Computed values

| Compound | Symmetry | System | Theory | ⟨d(C–N)⟩ over 3 N neighbors of the defect C [Å] | ⟨d(O–B)⟩ over 3 B neighbors of the defect O [Å] | net integrated spin magnetization [μ_B] |
|---|---|---|---|---|---|---|
| BN | F-43m | C on B's site next to O on N's site, charge +1, C3v symmetry | r²SCAN | 1.449 | 1.534 | 1 |